## TaVSi [P-62m]
LDA results
net magnetization: 0.00 μB/atom

## Ga5P3As2 [C2]
M05-2X results
calculated lowest direct bandgap: 4.557 eV
measured: GaP0.6As0.4 (alloy, F-43m): smallest direct gap = 2.16 eV (polycrystal, 1e+17 carriers per cm³, 300 K, electroreflectance)

## B2 HfRu [Pm-3m], +3% uniaxial strain along [111], other dimensions held
PET-MAD-S 1.6 (machine-learned potential) results
remark: without LO-TO splitting
ω_max(Γ): 149 cm⁻¹

## Cs2KHSe2O8 [C2/m]
WC results
CBM effective mass: 0.54 m0

## Ca2RuCoSn4 [Amm2]
LDA results
calculated electronic band gap: 0.00 eV

## PbCdSnTe3 [P3m1]
PBEsol results
wavenumber of the lowest-lying optical phonon at the Brillouin zone centre (negative if imaginary): 51.72 cm⁻¹

## Rb2CaPbBr6 [Fm-3m], at the lattice parameters of Cs2CaPbBr6
PBEsol results
m_h* (harmonic average over directions): 1.039 m0

## Ni2AgCu5 [C2/m], +3% axial strain in the [001] direction
HSE06 results
electronic density of states near the Fermi level (within about 0.2 eV): 0.248 states/eV per atom
spin polarization near the Fermi level: -12.73 %
largest local spin magnetic moment μ_spin: 0.880 Bohr magnetons

## HfTaV2C4 [C2/m], under uniaxial strain of +4.5% in the [100] direction, other dimensions fixed
PBEsol results
remark: doubtful: the average over energy may be far from the value at the Fermi level itself, and can even change the other way
electronic density of states near the Fermi level (within about 0.2 eV): 0.409 states/eV per atom

## BeMg3S4 [P-43m]
r2SCAN results
CBM effective mass: 0.53 m0

## C10H4Br4N2 [Cc], at 6 GPa
HSE06+D3(BJ) results
remark: doubtful
m_h* (harmonic average over directions): 2.014 m0

## Co4In3Sn3 [P2/c]
PET-OMat-S (machine-learned potential) results
shear modulus (VRH average): 48.19 GPa
VRH-averaged elastic modulus E: 125.2 GPa
Poisson's ratio (Voigt–Reuss–Hill average): 0.299
longitudinal wave velocity of the polycrystalline aggregate: 4.404 km s⁻¹
polycrystalline transverse sound velocity: 2.356 km s⁻¹
θ_D from the mean sound velocity: 299.4 K

## Y3MnAl3Pb2 [P-62m]
LDA results
electronic density of states near the Fermi level (within about 0.2 eV): 0.722 states/eV per atom
spin polarization near the Fermi level: -63.58 %
largest local spin magnetic moment μ_spin: 1.877 Bohr magnetons

## Hg5ZnSe5Te [P3]
ωB97X results
calculated lowest direct bandgap: 4.129 eV

## TiZr3O8 [P-4m2]
HSE06 results
calculated electronic band gap: 3.88 eV

## Ba2Pt [R-3m]
vdW-DF3-opt1 results
atomic volume: 42.4 Å^3/atom